| formula | symmetry | method | average volume per atom [Å^3/atom] |
|---|---|---|---|
| HfSnS2Se2 | Pm | PBE+D3(BJ) | 24 |
| YScN2 | P4/nmm | DFT (PBE) | 13 |